{"formula": "SnPd2Ba", "sg": "No. 59", "xc": "r2SCAN+rVV10", "shear elastic modulus [GPa]": 18, "E-modulus [GPa]": 50}